Computed values

BLYP predicts that CaC2-type gadolinium dicarbide has a volume per atom of 15.4 A^3/atom.